At the PBE0-D3(BJ)/SMD//B3LYP-D4 level, the neutral hydrolysis of the SiHF-Si backbond in water on an edge of the H-capped Si10 cage model of Si(100) (associative pathway in pure water, 3 extra explicit H2O) (remark: this method missed its lab check) shows a Gibbs free energy of the product complex relative to the separated reactants at 25 °C of -40.8 kJ/mol.

According to r2SCAN-D4/SMD//B3LYP-D4, the aqueous cleavage of the Si-O bond of SiF3-OB(OH)2 (a cluster model of borosilicate glass) by water (helped by H3PO4) (3 further explicit waters, etchant at 1 mol/L, associative path) (remark: this method missed its lab check) has a Gibbs free energy of the product complex relative to the separated reactants at 25 °C of -2.9 kJ/mol.

According to ωB97M-V/C-PCM//B3LYP-D4, Zn–O bond scission in Zn(OH)(H2O)2–OGa(OH)2(H2O) by the HF2⁻ ion in water (cluster model of In-, Ga-, Zn- or Sn-based oxides like IGZO or ITO) (3 additional explicit waters, etchant concentration 1 mol/L, via initial coordination of the entering group to the metal) (remark: this method missed its lab check; includes the metal's uptake of water; the metal may hold too few waters; forms with a further bridge, which can be much lower, were left out) has a Gibbs free energy of the product complex relative to the separated reactants at 25 °C of -19.1 kJ/mol.

According to r2SCAN-D4/SMD//B3LYP-D4, Ge–Ge bond rupture on OH⁻ attack in aqueous medium (germanium represented by the cluster Ge(OH)3–GeH3) (associative attack at 1 molar etchant, with 3 more water molecules included explicitly) (remark: this method missed its lab check) has a Gibbs free energy of the product complex relative to the separated reactants at 25 °C of -4.0 kJ/mol.

According to PBE0-D3(BJ)/SMD//B3LYP-D4, the aqueous cleavage of the Si-N bond of Si(NH2)3-NHSiH3 (a cluster model of silicon nitride) by H2O2 (keeping its O-O bond) (associative attack at 1 molar etchant, with 3 more water molecules included explicitly) (remark: this method missed its lab check) has a Gibbs free energy of the product complex relative to the separated reactants at 25 °C of -36.6 kJ/mol.

According to DLPNO-CCSD(T)/CBS//B3LYP-D4 plus ωB97M-V/SMD solvation, the silicon nitride wet-etch step in which two HF molecules cleave the Si-N bond of the model cluster SiF3-NHSiH3 in water (explicit solvation by 3 extra waters, 1 molar etchant in preassociated form, associative channel) (remark: this method missed its lab check) has a Gibbs free energy of the product complex relative to the separated reactants at 25 °C of -74.7 kJ/mol.

According to PBE0-D3(BJ)/SMD//B3LYP-D4, the aqueous cleavage of the Ge-N bond of Ge(OH)3-NHGeH3 (a cluster model of germanium oxynitride) by HF2⁻ (associative attack at 1 molar etchant, with 3 more water molecules included explicitly) (remark: this method missed its lab check) has a Gibbs free energy of the product complex relative to the separated reactants at 25 °C of -19.8 kJ/mol.

At the ωB97M-V/C-PCM//B3LYP-D4 level, the aqueous cleavage of the Si-O bond of Si(OH)3-OH by two HF (3 further explicit waters, etchant at 1 mol/L, its parts already together, associative path) (remark: this method missed its lab check) shows a Gibbs free energy of the product complex relative to the separated reactants at 25 °C of -1.1 kJ/mol.

According to r2SCAN-D4/SMD//B3LYP-D4, the aqueous cleavage of the Ge-O bond of Ge(OH)2F-OSiH3 (a cluster model of SiGe's oxide) by H2O2 (keeping its O-O bond) (3 further explicit waters, etchant at 1 mol/L, associative path) (remark: this method missed its lab check) has a Gibbs free energy of the product complex relative to the separated reactants at 25 °C of 21.1 kJ/mol.

At the ωB97M-V/SMD//B3LYP-D4 level, Si-N bond scission by aqueous H3PO4 in Si(NH2)(OH)2-NHSiH3 (a model cluster for Si3N4) (associative attack at 1 molar etchant, with 3 more water molecules included explicitly) (remark: this method missed its lab check) shows a Gibbs free energy of the product complex relative to the separated reactants at 25 °C of -23.3 kJ/mol.

At the PBE0-D3(BJ)/SMD//B3LYP-D4 level, the aqueous SiH2F-GeH3 + HF reaction (Si–Ge cleavage, SiGe cluster model) (associative attack at 1 molar etchant, with 3 more water molecules included explicitly) (remark: this method missed its lab check) shows a Gibbs free energy of the product complex relative to the separated reactants at 25 °C of -57.2 kJ/mol.

At the r2SCAN-D4/SMD//B3LYP-D4 level, the aqueous cleavage of the Si-H bond of Si(OSiH3)3-H (a cluster model of silicon's native oxide) by OH⁻ (3 further explicit waters, etchant at 1 mol/L, associative path) (remark: this method missed its lab check) shows a Gibbs free energy of the product complex relative to the separated reactants at 25 °C of -112.0 kJ/mol.

At the LC-ωPBE-D3(BJ)/SMD//B3LYP-D4 level, the aqueous cleavage of the Si-Si bond of Si(OH)2-Si on an edge of a ten-atom cage cut from silicon and capped with H, as on a (100) face (a cluster model of silicon) by F⁻ (3 further explicit waters, etchant at 1 mol/L, associative path) (remark: this method missed its lab check) shows a Gibbs free energy of the product complex relative to the separated reactants at 25 °C of -38.5 kJ/mol.

According to LC-ωPBE-D3(BJ)/SMD//B3LYP-D4, Si-N bond scission by aqueous H3PO4 in Si(NH2)2(OH)-N(SiH3)2 (a model cluster for Si3N4) (associative attack at 1 molar etchant, with 3 more water molecules included explicitly) (remark: this method missed its lab check) has a Gibbs free energy of the product complex relative to the separated reactants at 25 °C of -28.1 kJ/mol.

According to DLPNO-CCSD(T)/CBS//B3LYP-D4 plus ωB97M-V/SMD solvation, aqueous-phase Si–N bond cleavage by H2O in the silicon nitride model cluster Si(NH2)(OH)2-NHSiH3 (associative pathway in pure water, 3 extra explicit H2O) (remark: this method missed its lab check) has a Gibbs free energy of the product complex relative to the separated reactants at 25 °C of -30.9 kJ/mol.

At the DLPNO-CCSD(T)/CBS//B3LYP-D4 plus ωB97M-V/SMD solvation level, the aqueous cleavage of the B-N bond of B(OH)2-NHSiH3 (a cluster model of SiBN) by HF (3 further explicit waters, etchant at 1 mol/L, associative path) (remark: this method missed its lab check) shows a Gibbs free energy of the product complex relative to the separated reactants at 25 °C of 0.8 kJ/mol.

At the ωB97M-V/C-PCM//B3LYP-D4 level, the aqueous cleavage of the Si-O bond of Si(OH)2-O in the ring Si(OH)2O(Si(OH)2O)3 (a cluster model of SiO2) by HF with H3O⁺ (explicit solvation by 3 extra waters, 1 molar etchant in preassociated form, associative channel) (remark: this method missed its lab check) shows a Gibbs free energy of the product complex relative to the separated reactants at 25 °C of -7.1 kJ/mol.

According to ωB97M-V/C-PCM//B3LYP-D4, OH⁻-induced Si–Si cleavage of SiH2(OH)-SiH2F in water (cluster model for Si) (associative attack at 1 molar etchant, with 3 more water molecules included explicitly) (remark: this method missed its lab check) has a Gibbs free energy of the product complex relative to the separated reactants at 25 °C of -105.4 kJ/mol.

According to LC-ωPBE-D3(BJ)/SMD//B3LYP-D4, the reaction in water in which HF, acting with HCl, cleaves the Si–O bond of a SiF3-OSiH3 cluster used to model SiO2 (explicit solvation by 3 extra waters, 1 molar etchant in preassociated form, associative channel) (remark: this method missed its lab check) has a Gibbs free energy of the product complex relative to the separated reactants at 25 °C of 28.3 kJ/mol.

According to LC-ωPBE-D3(BJ)/SMD//B3LYP-D4, the attack of HF2⁻, accompanied by NH4⁺, that cleaves the Ge–Si bond of Ge(SiH3)(OH)2-SiH3 (a molecular model of SiGe) in water (explicit solvation by 3 extra waters, 1 molar etchant in preassociated form, associative channel) (remark: this method missed its lab check) has a Gibbs free energy of the product complex relative to the separated reactants at 25 °C of -12.7 kJ/mol.

According to PBE0-D3(BJ)/SMD//B3LYP-D4, the aqueous Ga(OH)2(H2O)-SbH2 + HF reaction (Ga–Sb cleavage, GaSb cluster model) (3 additional explicit waters, etchant concentration 1 mol/L, via initial coordination of the entering group to the metal) (remark: this method missed its lab check; includes the metal's uptake of water; the metal may hold too few waters) has a Gibbs free energy of the product complex relative to the separated reactants at 25 °C of 1.6 kJ/mol.

According to PBE0-D3(BJ)/SMD//B3LYP-D4, the aqueous HF/acetic acid etch step that breaks the Si-O bond of the SiO2 model cluster Si(OH)3-OSi(OH)3 (explicit solvation by 3 extra waters, 1 molar etchant in preassociated form, associative channel) (remark: this method missed its lab check) has a Gibbs free energy of the product complex relative to the separated reactants at 25 °C of -1.1 kJ/mol.

At the ωB97M-V/SMD//B3LYP-D4 level, the aqueous cleavage of the Ge-Si bond of Ge(GeH3)2(OH)-SiH3 (a cluster model of SiGe) by OH⁻ (3 further explicit waters, etchant at 1 mol/L, associative path) (remark: this method missed its lab check) shows a Gibbs free energy of the product complex relative to the separated reactants at 25 °C of 2.2 kJ/mol.

At the ωB97M-V/SMD//B3LYP-D4 level, the aqueous cleavage of the Ge-S bond of Ge(OH)3-SGeH3 (a cluster model of sulfur-passivated germanium) by H2O2 (keeping its O-O bond) (associative attack at 1 molar etchant, with 3 more water molecules included explicitly) (remark: this method missed its lab check) shows a Gibbs free energy of the product complex relative to the separated reactants at 25 °C of 52.1 kJ/mol.